Calculated properties

Within HSE, fluorine incorporated in place of oxygen in an amorphous oxide of In, Ga and Zn in the atomic ratio 5:1:3 (Fermi level at the conduction band minimum, against ½F2 and ½O2) (remark: a learned potential made the glass; not checked against measurements; some sites trap no further electrons) is found to have a standard deviation over sites of the formation energy (charge +1) of 0.36 eV.